With DFT-LDA, we obtain for the Y₂PdGa (110) surface [Fm-3m, cubic] (7.4 Å thick layer) a work function Φ of 3.77 eV.
Calculations on the IrNi₅Zn₆ (010) surface [Cmmm, orthorhombic] (6.1 Å thick layer) with DFT (PBEsol) yield a work function Φ of 4.82 eV.
Calculations on the LaNiSi₂ (11-20) surface [R-3m, rhombohedral] (5.9 Å thick layer) with DFT (PBEsol) yield a work function Φ of 3.68 eV.
With DFT (PBEsol), we obtain for a thin film exposing the (110) face of PdAl₂ (approx. thickness 15 Å, Cd instead of the outermost Al) a work function Φ of 4.26 eV.
With r2SCAN meta-GGA, we obtain for the Y₂Cu₂Ga (100) surface [Cmmm, orthorhombic] (8.1 Å thick layer) a work function Φ of 3.46 eV.
Calculations on the AgCu₄ (100) surface [P4/nmm, tetragonal] (10.8 Å thick layer) with HSE12s yield a work function Φ of 4.18 eV.
Calculations on the (110) surface of HfAu2Zn [Fm-3m] (4.6 Å film) with HSE06 hybrid DFT yield a work function Φ of 4.33 eV.
Calculations on the (11-20) surface of Ru2Ni3Cu2 [R-3m] (5.2 Å film) with DFT (PBEsol) yield a work function Φ of 4.53 eV.
Calculations on the HfTa₂Ge₂ (101) surface [P4/mbm, tetragonal] (12.5 Å thick layer) with optB88-vdW yield a work function Φ of 4.20 eV.
Calculations on the (110) surface of TiRuPtAl [P4mm] (4.4 Å film) with HSE06 hybrid DFT yield a work function Φ of 4.67 eV.
Calculations on a thin film exposing the (001) face of Pd₂AuCu₂ (approximately 9 Å in thickness, {110}-oriented in the parent tetragonal frame, nickel in place of the outermost palladium) with r2SCAN meta-GGA (remark: doubtful) yield a work function Φ of 4.32 eV.
Calculations on the (110) surface of TiNi2Cu [P4/mmm] (4.3 Å film) with vdW-DF3-opt1 yield a work function Φ of 4.68 eV.
Calculations on the MgYPd₄Sn₂ (10-10) surface [R-3m, rhombohedral] (5.3 Å thick layer) with DFT (PBEsol) yield a work function Φ of 3.87 eV.
Calculations on the Sr₂PdCuAs₄ (110) surface [Amm2, orthorhombic] (7.9 Å thick layer) with DFT (PBEsol) yield a work function Φ of 3.78 eV.
Calculations on the neutral gallium vacancy (V_Ga) (next to 1 Ga, 2 S and 1 Se) in a sheet of Ga₄TeSeS₂ (supercell size: 32 atoms) with DFT (PBEsol) (remark: doubtful) yield a work function Φ of 5.96 eV.
With HISS, we obtain for the (100) surface of Sr2Sc2Bi2S [I4/mmm] (12.2 Å film) a work function Φ of 2.90 eV.
Calculations on the NiAgAl₂ (110) surface [P4/mmm, tetragonal] (6.1 Å thick layer) with TM yield a work function Φ of 4.59 eV.
With optB88-vdW, we obtain for the LaTaSi₃ (11-20) surface [P6₃/mmc, hexagonal] (6.2 Å thick layer) a work function Φ of 4.66 eV.
With DFT-LDA, we obtain for the Fe₂CoNi₃ (10-10) surface [P-3m1, trigonal] (8.5 Å thick layer) a work function Φ of 4.97 eV.
With r2SCAN meta-GGA, we obtain for the La₃Bi₇ (010) surface [Cmmm, orthorhombic] (13.1 Å thick layer) a work function Φ of 3.55 eV.
Calculations on the YWC₂ (110) surface [Pnma, orthorhombic] (5.8 Å thick layer) with r2SCAN meta-GGA yield a work function Φ of 3.71 eV.
With HISS, we obtain for the Pt₂Ni₃Al₅ (110) surface [P4/mmm, tetragonal] (6.3 Å thick layer) a work function Φ of 4.95 eV.
With HSE06 hybrid DFT, we obtain for the Y₃GaSe₂ (010) surface [Immm, orthorhombic] (8.6 Å thick layer) a work function Φ of 3.32 eV.
Calculations on a neutral Ti vacancy in a sheet of TiGeTe4 (36-atom cell) with r2SCAN meta-GGA yield a work function Φ of 4.80 eV.